{"formula": "Ge₂S₃", "sg": "Pnma", "case": "O substitutional on S (OS), Wyckoff position 4c at (0.27, 0.25, 0.71), growth conditions giving the defect its lowest formation energy", "xc": "r²SCAN+rVV10 with HSE06 band edges", "formation energy for E_F in the middle of the band gap [eV]": 0.62}
{"formula": "CuSe₂Y", "sg": "C2/m", "case": "N substitutional on Se (NSe), 4i Wyckoff site with reduced coordinates (0.38, 0, 0.71)", "xc": "HSE06", "acceptor ionization energy (0/-) [eV]": 0.04, "charge-state transition level (0/-) under the CBM [eV]": 1.93}
{"formula": "marcasite iron(II) disulfide", "sg": "Pnnm", "case": "H interstitial (Hᵢ), at the defect's most favorable μ limit", "xc": "r²SCAN with HSE06 band edges", "formation energy for E_F in the middle of the band gap [eV]": 2.33}
{"formula": "rock-salt quicklime", "sg": "Fm-3m", "case": "H interstitial (Hᵢ)", "xc": "HSE06", "charge-state transition level (+/-) referenced to the VBM [eV]": 3.76, "charge-state transition level (+/-) under the CBM [eV]": 1.55}
{"formula": "BiSb₇Te₁₂(001) surface", "sg": "C2/m", "case": "terminated by 8 Te over BiSb₇, from the bulk band edges", "xc": "HSE06", "ionisation energy [eV]": 4.8}
{"formula": "HgMg₃S₄", "sg": "P-43m", "case": "N substitutional on S (NS), at the defect's most favorable μ limit", "xc": "r²SCAN with HSE06 band edges", "formation energy for E_F in the middle of the band gap [eV]": 3.75}
{"formula": "CdHgTe₂(100) surface", "sg": "Pmn2₁", "case": "terminated by CdHgTe2 over CdHgTe2, from the bulk band edges", "xc": "r²SCAN+rVV10", "CBM depth below vacuum [eV]": 4.9}
{"formula": "KNa₂O₉P₃", "sg": "P-1", "case": "interstitial Na (Naᵢ), at the defect's most favorable μ limit", "xc": "r²SCAN with HSE06 band edges", "defect formation energy at the valence band maximum (q = +1) [eV]": -2.68}
{"formula": "Ti₂Al₀.₅Ga₀.₅C", "sg": "P6₃/mmc", "case": "random substitutional alloy", "xc": "r2SCAN", "average volume per atom [Å3/atom]": 14}
{"formula": "MgSc2S4", "sg": "Fd-3m", "case": "Cl on S's site", "xc": "HSE06", "charge-state transition level (+/0) referenced to the VBM [eV]": 2.59, "donor ionization energy (+/0) [eV]": 0.04}
{"formula": "Nb₄NiSi(001) surface", "sg": "P4/mcc", "case": "terminated by NiSi over 4 Nb and, on the other side, terminated by 4 Nb over NiSi", "xc": "r2SCAN", "mean surface energy γ [J/m²]": 2.68, "average isotropic surface stress (positive = tensile) [N/m]": 2.3}
{"formula": "Ni₀.₈₇₅Zn₀.₁₂₅WO₄", "sg": "P2/c", "case": "random substitutional alloy", "xc": "r²SCAN+U", "average volume per atom [Å3/atom]": 11}
{"formula": "GaO₄PdZn(11-1) surface", "sg": "C2/m", "case": "terminated by Zn over PdGaO₄", "xc": "r2SCAN", "vacuum work function [eV]": 5.1}
{"formula": "Ag₅S₆Sr₂Y", "sg": "C2/m", "case": "H interstitial (Hᵢ)", "xc": "r²SCAN with HSE06 band edges", "emission FWHM at 300 K for hole capture in charge state -1 [eV]": 0.33}
{"formula": "beta-tellurium trioxide", "case": "S substitutional on O (SO), chemical potentials set by the host's decomposition products", "xc": "r²SCAN with HSE06 band edges", "remark": "further charges may be stable", "defect formation energy at the valence band maximum (q = +3) [eV]": 1.24, "defect formation energy at the valence band maximum (q = +2) [eV]": 2.80, "defect formation energy at the valence band maximum (q = +1) [eV]": 5.42, "defect formation energy at the valence band maximum (q = 0) [eV]": 7.73}
{"formula": "NaRbS(100) surface", "sg": "P4/nmm", "case": "terminated by NaRbS over NaRbS", "xc": "r²SCAN+rVV10", "energy of occupied surface states above the valence band maximum [eV]": 0.17, "surface LUMO depth below the bulk conduction band minimum [eV]": 0.35, "average surface stress (f_xx + f_yy)/2 (positive in tension) [N/m]": -0.1}
{"formula": "F₆InTa(110) surface", "sg": "Fm-3m", "case": "terminated by 2 F over InTaF₂, from the bulk band edges", "xc": "r2SCAN", "CBM depth below vacuum [eV]": 3.4}
{"formula": "FeNi₃(10-11) surface", "sg": "P6₃/mmc", "case": "terminated by FeNi over 2 Ni", "xc": "r2SCAN", "vacuum work function [eV]": 4.4}
{"formula": "As₂Mn₃(20-1) surface", "sg": "C2/m", "case": "terminated by Mn over MnAs and, on the other side, terminated by MnAs over As", "xc": "r2SCAN", "mean surface energy γ [J/m²]": 0.88, "average isotropic surface stress (positive = tensile) [N/m]": 0.1}
{"formula": "CoMn₂Sn", "sg": "Imm2", "case": "isolated Y solute atom", "xc": "r2SCAN", "remark": "it replaces Co; with a chemical potential of -0.48 eV for the replaced atom", "ΔH_sol (elemental solute reference) [eV]": 0.29}
{"formula": "Al2Te2Se", "sg": "Imm2", "case": "(130) surface, ending in Al over Te, from the bulk band edges", "xc": "HSE06", "ionisation energy [eV]": 6.8}
{"formula": "ScAlTeO6", "sg": "P-31c", "case": "Al on Te's site, in the growth that favours it most", "xc": "r²SCAN with HSE06 band edges", "remark": "further charges may be stable", "formation energy for E_F in the middle of the band gap [eV]": 3.08}
{"formula": "BiFMoO₄(11-1) surface", "sg": "C2/m", "case": "terminated by O over Mo, O and 2 O", "xc": "r2SCAN", "E_surf [J/m²]": 0.4}
{"formula": "Al₃.₇₅Ru₀.₂₅C₃", "sg": "R-3m", "case": "random substitutional alloy", "xc": "r2SCAN", "average first-neighbour Al–C interatomic distance [Å]": 2.06, "average first-neighbour Ru–C interatomic distance [Å]": 2.16}
{"formula": "Au₂P₄Sr(001) surface", "sg": "Fddd", "case": "terminated by half a layer of Sr over AuP₂", "xc": "r2SCAN", "shift of the outer Sr atoms toward the vacuum, relative to the slab midplane [Å]": -0.88}
{"formula": "Gd2W4O15", "sg": "P21/c", "case": "(010) surface, ending in half a plane of O over O, O, W, O, half a plane of O and W", "xc": "r2SCAN", "shift of the outer O atoms toward the vacuum, relative to the slab midplane [Å]": 0.21}
{"formula": "low quartz (silica)", "case": "B substitutional on Si paired with a Na interstitial (B_{Si}–Naᵢ)", "xc": "r2SCAN", "remark": "the host may rearrange around B_Si–Na_i(-2); some electrons of B_Si–Na_i(-2) may be the host's own", "metastable charge-state transition level (-/2-) referenced to the VBM [eV]": 5.84}
{"formula": "Ba₆PPd", "sg": "C2/m", "xc": "r²SCAN+rVV10", "average volume per atom [Å3/atom]": 52}
{"formula": "Sc₃Se₄", "sg": "C2/m", "xc": "r2SCAN", "average volume per atom [Å3/atom]": 23}
{"formula": "BeLiP", "sg": "P4/nmm", "case": "Li-on-Be antisite defect (LiBe)", "xc": "DD-RSH-CAM", "acceptor ionization energy (0/-) [eV]": 0.03, "charge-state transition level (0/-) under the CBM [eV]": 1.90}
{"formula": "CdSe₂Zn(010) surface", "sg": "Pmn2₁", "case": "terminated by CdSe over CdSe, from the bulk band edges", "xc": "HSE06", "CBM depth below vacuum [eV]": 4.3}
{"formula": "CaCo₃O₁₄P₄(100) surface", "sg": "P2₁/c", "case": "terminated by O (out of PO) over half a layer of Ca, P (out of PO) and O, from the bulk band edges", "xc": "r²SCAN+U", "ionisation energy [eV]": 7.3}